Computed values

Compound  Space group  Case  Method  Result
trigonal Sc2HfRh2  #164  -  SCAN  average DOS within approximately ±0.2 eV of the Fermi level 0.580 states/eV per atom
tetragonal HfAlC2  #123  +2.4% [001] uniaxial strain, lateral dimensions fixed  PBEsol  average DOS within approximately ±0.2 eV of the Fermi level 0.600 states/eV per atom; average Fermi velocity 4.365 10⁵ m/s; E_strain 6.419 meV/atom; uniaxial tensile stress (negative in compression) 7.748 GPa
rhombohedral Ga3AlN2Sb2  #160  -  PBEsol  average DOS within approximately ±0.2 eV of the Fermi level 0.390 states/eV per atom; Hill shear modulus 11.82 GPa; VRH-averaged elastic modulus E 33.20 GPa; c11 64.71 GPa; c12 38.08 GPa; c13 65.13 GPa
trigonal CaLi2As2  #164  fixed CaCu2As2 cell  PBEsol  average DOS within approximately ±0.2 eV of the Fermi level 0.740 states/eV per atom; polarization-averaged intraband plasma energy 4.378 eV; ab-plane unscreened plasma frequency 4.960 eV; c-axis unscreened plasma energy 2.880 eV; product of resistivity and electron mean free path, averaged over directions 11.84 10⁻¹⁶ Ω m²; resistivity–mean free path product in the basal plane 9.273 10⁻¹⁶ Ω m²
trigonal Pd3AgCu2  #164  -  HSEsol+SOC  average DOS within approximately ±0.2 eV of the Fermi level 0.328 states/eV per atom
NiAg3  I4/mmm  -  r2SCAN  average DOS within approximately ±0.2 eV of the Fermi level 0.462 states/eV per atom; average Fermi velocity 5.964 10⁵ m/s; polarization-averaged intraband plasma energy 5.621 eV; ab-plane unscreened plasma frequency 5.542 eV; c-axis unscreened plasma energy 5.777 eV; product of resistivity and electron mean free path, averaged over directions 10.66 10⁻¹⁶ Ω m²
LiRh2NiC  P4/mmm  on the lattice of MgRh2NiC  HSE06  average DOS within approximately ±0.2 eV of the Fermi level 0.252 states/eV per atom; spin polarization around the Fermi energy -30.00 %; maximum spin magnetic moment on a single atom 0.870 Bohr magnetons
cubic YZn5  #216  -  r2SCAN+SOC  average DOS within approximately ±0.2 eV of the Fermi level 0.368 states/eV per atom